Ag<sub>3</sub>In<sub>4</sub>Sn intermetallic (No. 99) (in the unit cell of Ni<sub>3</sub>In<sub>4</sub>Sn) was studied in GGA-PBEsol (remark: doubtful), where its near-Fermi-level density of states (DOS, window half-width ≈ 0.2 eV) equals 0.318 states/eV per atom.

cobalt tungsten phosphide (CoWP<sub>2</sub>) (No. 194) was studied in r²SCAN, where its near-Fermi-level density of states (DOS, window half-width ≈ 0.2 eV) equals 0.463 states/eV per atom.

Pt<sub>7</sub>Cu intermetallic (No. 225) (-2% uniaxial strain parallel to [111]) was studied in HSE, where its near-Fermi-level density of states (DOS, window half-width ≈ 0.2 eV) equals 0.682 states/eV per atom.

Within LAK, AcAgSeO<sub>6</sub> (No. 149) is found to have a near-Fermi-level density of states (DOS, window half-width ≈ 0.2 eV) of 0.881 states/eV per atom.

Pt<sub>5</sub>Sn<sub>2</sub> intermetallic (No. 123) (+1% uniaxial strain parallel to [110]) was studied in HSE, where its near-Fermi-level density of states (DOS, window half-width ≈ 0.2 eV) equals 0.161 states/eV per atom.

Within v2-sregTM, manganese silver tin selenide (Mn<sub>2</sub>AgSnSe<sub>4</sub>) (No. 121) is found to have a near-Fermi-level density of states (DOS, window half-width ≈ 0.2 eV) of 0.565 states/eV per atom and a largest local spin magnetic moment μ<sub>spin</sub> of 4.157 Bohr magnetons.

Ba2Au4Zn3Ga (P-4m2) was studied in SCAN, where its near-Fermi-level density of states (DOS, window half-width ≈ 0.2 eV) equals 0.402 states/eV per atom.

Fe<sub>2</sub>IrRh<sub>3</sub>Pt<sub>3</sub> intermetallic (No. 8) was studied in GGA-PBEsol (remark: not the ground state), where its near-Fermi-level density of states (DOS, window half-width ≈ 0.2 eV) equals 1.217 states/eV per atom, its spin polarization near E<sub>F</sub> equals 5.37 % and its largest local spin magnetic moment μ<sub>spin</sub> equals 2.890 Bohr magnetons.

LaMnAl<sub>6</sub> intermetallic (No. 123) was studied in LDA, where its near-Fermi-level density of states (DOS, window half-width ≈ 0.2 eV) equals 0.652 states/eV per atom, its spin polarization near E<sub>F</sub> equals -38.75 %, its G<sub>H</sub> equals 45.24 GPa, its Hill Young's modulus E<sub>H</sub> equals 115.2 GPa, its elastic stiffness coefficient c<sub>11</sub> equals 140.5 GPa and its elastic stiffness coefficient c<sub>12</sub> equals 47.94 GPa.

Fe7Ni2 (P-3m1) (+2.4% biaxial strain in the (0001) plane) was studied in HSE, where its near-Fermi-level density of states (DOS, window half-width ≈ 0.2 eV) equals 0.278 states/eV per atom, its spin polarization near E<sub>F</sub> equals -19.81 % and its largest local spin magnetic moment μ<sub>spin</sub> equals 3.228 Bohr magnetons.

sodium titanium oxide (NaTi<sub>2</sub>O<sub>4</sub>) (No. 44) was studied in GGA-PBEsol, where its near-Fermi-level density of states (DOS, window half-width ≈ 0.2 eV) equals 0.174 states/eV per atom and its relative energy E<sub>rel</sub> (reference: Pnma structure) equals 82.67 meV atom⁻¹.

IrAu<sub>5</sub> intermetallic (No. 65) was studied in r2SCAN-L, where its near-Fermi-level density of states (DOS, window half-width ≈ 0.2 eV) equals 0.609 states/eV per atom.

Within MS-B86bl, TaFe2B4 (Immm) is found to have a near-Fermi-level density of states (DOS, window half-width ≈ 0.2 eV) of 0.330 states/eV per atom, a spin polarization near E<sub>F</sub> of -38.26 % and a largest local spin magnetic moment μ<sub>spin</sub> of 1.089 Bohr magnetons.

Within r²SCAN, calcium lutetium ruthenium oxide (Ca<sub>2</sub>LuRuO<sub>6</sub>) (No. 123) is found to have a near-Fermi-level density of states (DOS, window half-width ≈ 0.2 eV) of 0.176 states/eV per atom and a largest local spin magnetic moment μ<sub>spin</sub> of 1.967 Bohr magnetons.

Within LDA, vanadium copper nitride (V<sub>3</sub>CuN) (No. 221) is found to have a near-Fermi-level density of states (DOS, window half-width ≈ 0.2 eV) of 0.984 states/eV per atom, a G<sub>H</sub> of 102.1 GPa, a Hill Young's modulus E<sub>H</sub> of 269.9 GPa, an elastic stiffness coefficient c<sub>11</sub> of 440.8 GPa, an elastic stiffness coefficient c<sub>12</sub> of 158.0 GPa and an elastic stiffness coefficient c<sub>44</sub> of 81.91 GPa.

Within PBEsol+SOC, Ce<sub>2</sub>O<sub>2</sub>Te (No. 139) is found to have a near-Fermi-level density of states (DOS, window half-width ≈ 0.2 eV) of 2.259 states/eV per atom, a largest local spin magnetic moment μ<sub>spin</sub> of 0.861 Bohr magnetons and a highest atom-resolved orbital moment m<sub>L</sub> in absolute value of 0.793 Bohr magnetons.

Within SCAN+rVV10, CSi<sub>3</sub> (No. 59) is found to have a near-Fermi-level density of states (DOS, window half-width ≈ 0.2 eV) of 0.048 states/eV per atom.

Ca<sub>2</sub>Ag<sub>2</sub>AlSn<sub>3</sub> intermetallic (No. 8) (pressurized to 0.5 GPa) was studied in HSE, where its near-Fermi-level density of states (DOS, window half-width ≈ 0.2 eV) equals 0.327 states/eV per atom.

PtCuGaZn intermetallic (No. 216) was studied in vdW-DF2, where its near-Fermi-level density of states (DOS, window half-width ≈ 0.2 eV) equals 0.279 states/eV per atom and its mean magnitude of the group velocity on the Fermi surface equals 11.35 10⁵ m/s.

barium aluminum bromide (BaAlBr<sub>6</sub>) (No. 225) (in the unit cell of CaAlBr<sub>6</sub>) was studied in GGA-PBEsol, where its near-Fermi-level density of states (DOS, window half-width ≈ 0.2 eV) equals 0.970 states/eV per atom.

Within r²SCAN, Mg<sub>5</sub>Ag<sub>3</sub> intermetallic (No. 65) is found to have a near-Fermi-level density of states (DOS, window half-width ≈ 0.2 eV) of 0.268 states/eV per atom.

iron cobalt germanide (FeCo<sub>2</sub>Ge) (No. 123) (under biaxial strain of +1.6% in the (001) plane) was studied in vdW-DF, where its near-Fermi-level density of states (DOS, window half-width ≈ 0.2 eV) equals 0.670 states/eV per atom, its mean magnitude of the group velocity on the Fermi surface equals 2.821 10⁵ m/s, its spin polarization near E<sub>F</sub> equals -45.09 % and its largest local spin magnetic moment μ<sub>spin</sub> equals 2.725 Bohr magnetons.

Within SOGGA, Zr<sub>2</sub>PdAg<sub>3</sub>Al<sub>2</sub> intermetallic (No. 156) is found to have a near-Fermi-level density of states (DOS, window half-width ≈ 0.2 eV) of 0.497 states/eV per atom.

Within MS1, lanthanum oxide (LaO<sub>2</sub>) (No. 136) (remark: doubtful: a missing or small moment may come from starting with too little spin, or none) is found to have a near-Fermi-level density of states (DOS, window half-width ≈ 0.2 eV) of 0.298 states/eV per atom and a relative energy E<sub>rel</sub> (reference: C2/m structure) of 466.9 meV atom⁻¹.